1. FePt2Ni (space group No. 123), -2% [001] uniaxial strain: DFT-PBE magnetic moment per atom 1.18 μB/atom
2. Ru4Ir (space group No. 139): PET-OMat-S (machine-learned potential) cell volume per atom 13.9 Å3/atom